DFT results

ordered Ga0.25Al0.75P (P-43m, no. 215), substitutional hafnium on the gallium site, an ordered alloy by DD-RSH-CAM => distance from the Hf atom to its nearest neighbour, P (charge +1) 2.48 Å, displacement of the Hf atom from the lattice site (charge +1) 0.02 Å